DFT results

crystal & symmetry & system & method & remark & result \\
\hline
rhombohedral MoB2 & - & - & phonons alone in r2SCAN, at 300 K & - & mean free path of electrons at 300 K in r2SCAN, with any correction for spin-orbit coupling 9.6 nm; phonon-limited resistivity at 300 K in r2SCAN, with any correction for spin-orbit coupling 9.83 μΩ cm \\
ZrTi2O(001) surface & Cmmm & - & r2SCAN & - & work function 3.67 eV \\
HgPb4 & I4/m & spin-orbit: if heavy & Eliashberg theory (on r2SCAN's linear response, with PBEsol's spin-orbit correction) & - & superconducting temperature by isotropic Eliashberg theory in r2SCAN, with any correction for spin-orbit coupling 6.9 K; superconducting temperature by anisotropic Eliashberg theory in r2SCAN, with any correction for spin-orbit coupling 7.0 K; electron-phonon coupling λ 2.36; logarithmic mean energy of the phonons that couple 3.31 meV; Sommerfeld coefficient γ in r2SCAN, with any correction for spin-orbit coupling 19.30 mJ/(mol K²); London penetration depth without defects in r2SCAN, with any correction for spin-orbit coupling 57 nm \\
AgMgGaSe3 & Cc & - & DD-RSH-CAM with spin-orbit coupling & - & calculated excess of the least direct gap over the band gap by DD-RSH-CAM 0.00 eV \\
BaGeSi3O9(10-11) surface & P-6c2 & - & r2SCAN & perhaps lowered by a distortion & surface energy 1.48 J/m2 \\
NaBa2O & Cmme & - & isotropic Eliashberg theory in r2SCAN & - & superconducting temperature by isotropic Eliashberg theory in r2SCAN, with any correction for spin-orbit coupling 0.0 K \\
SbSe2 & C2/m & - & a calculation of effective masses (r2SCAN on HSE06's structure, without spin-orbit coupling) & - & distance from the electrons' edge to the other spin's 0.00 eV; electrons' distance to the next band at their edge 0.36 eV; holes' least distance to the next band, among the states near their edge 0.00 eV; hole mass in the lightest direction 0.23 mₑ; hole mass in the heaviest direction 6.63 mₑ; distance from the holes' edge to the other spin's 0.00 eV \\
LaZnPO & P4/nmm & - & HSE06 with spin-orbit coupling where it matters, at 300 K & - & density-of-states mass of the electrons in HSE06 0.32 mₑ \\
CaTi2Rh3 & P4/mmm & - & r2SCAN & - & energy of formation -0.75 eV/atom \\
Sc4CO(100) surface & Imma & - & r2SCAN & - & work function 3.43 eV \\
inverse spinel NiGa2O4 & Imma & - & HSE06, on the structure from r2SCAN+U, of the electrons alone, at long wavelengths & - & refractive index 1.974; birefringence 0.016 \\
Sc4N3 & R-3m & - & phonons alone in r2SCAN, at 300 K & - & mean free path of electrons at 300 K 12.0 nm; phonon-limited resistivity at 300 K 23.16 μΩ cm \\
ordered MgTe0.25Se0.5S0.25 & Pmn2_1 & - & r2SCAN & - & bulk modulus 48 GPa \\
Rh5Pt2 & C2/m & (31-1) surface & r2SCAN & - & surface energy 2.08 J/m2 \\
Dy11Ni4In9 & Cmmm & - & r2SCAN & - & energy of formation -0.63 eV/atom \\
Fe8Co2Si & C2/m & gap: HSE06, wavelength: 193, period: 100, width: 30, height: 150 & Meep, on r2SCAN & - & wire-grid extinction ratio at 193 nm 15.4 dB; wire-grid transmittance at 193 nm 26 % \\
TmMn6Ga2Sn4 & P6/mmm & - & r2SCAN & 4f moments left out & net moment 0.00 μB/atom \\
GdO(NO3) & P-42_1m & - & HSE06 & - & energy of formation -1.62 eV/atom \\
Cs2Ti4O9 & C2/m & - & Boltzmann equation in r2SCAN & - & share of the lattice thermal conductivity that is tunnelling between modes at 300 K by the Boltzmann equation in r2SCAN 20.29 %; ratio of the best direction's lattice thermal conductivity to the worst's at 300 K by the Boltzmann equation in r2SCAN 4.39; lattice thermal conductivity in its worst direction at 300 K by the Boltzmann equation in r2SCAN 0.94 W/(m K); mean width of the phonons, as a share of their frequency, at 300 K by the Boltzmann equation in r2SCAN 2.57 %; mean lattice thermal conductivity in r2SCAN at 300 K 2.44 W/(m K) \\
Ca3Ac2Sn4 & P21/c & - & r2SCAN & - & density 5.90 g/cm³; energy above competing phases -88 meV/atom; cohesive energy 3.81 eV/atom \\
Cd2SiO4 & Pnma & - & HSE06 & - & energy of formation -1.92 eV/atom \\
Ba2ThS4 & Pbam & - & r2SCAN+rVV10 & - & bulk modulus 50 GPa \\
YCo3Ni2(11-21) surface & P6/mmm & - & r2SCAN & - & surface energy 2.02 J/m2 \\
NaTi2N3 & I4/mmm & - & r2SCAN & - & density 3.63 g/cm³; cohesive energy 5.61 eV/atom \\
B2 YMg & Pm-3m & - & r2SCAN & - & contrast of the reflectance between polarisations at 555 nm 0 points \\
beta-NaGaO2 & - & - & an optimally tuned hybrid with spin-orbit coupling & - & calculated band gap 6.08 eV \\
Y2CuAl3 & R-3m & - & r2SCAN & - & bulk modulus 86 GPa \\
Ga2GeTe & I-42d & temperature: 300 & HSE06 & - & lattice thermal conductivity in its best direction at 300 K by the Boltzmann equation in HSE06 9.75 W/(m K); mean lattice thermal conductivity with one isotope of each element at 300 K by the Boltzmann equation in HSE06 9.69 W/(m K); share of the heat-carrying phonons' scattering that is by four-phonon collisions at 300 K by the Boltzmann equation in HSE06 10.0 %; free path beyond which half of the heat is carried at 300 K by the Boltzmann equation in HSE06 93.2 nm; lattice thermal conductivity along a at 300 K by the Boltzmann equation in HSE06 9.75 W/(m K); lattice thermal conductivity along b at 300 K by the Boltzmann equation in HSE06 9.75 W/(m K) \\
Ag2MgGeO4 & I-4 & - & r2SCAN & - & Debye mean of the sound speeds 1.61 km/s; highest sound speed in any direction 5.15 km/s; lowest sound speed in any direction 1.01 km/s; acoustic impedance of a polycrystal 26.1 MRayl; least lattice thermal conductivity at 300 K by Cahill's model 0.67 W/(m K) \\
LiTl4F5 & P-1 & - & r2SCAN+rVV10 & - & net moment 0.00 μB/atom \\
KSiH3(210) surface & Pnma & - & r2SCAN+rVV10 & - & surface energy 0.22 J/m2 \\
Sc2SbTe & P-6m2 & - & r2SCAN & - & density 5.43 g/cm³; energy above competing phases -11 meV/atom; cohesive energy 4.49 eV/atom; states at Fermi level 0.46 per eV per atom \\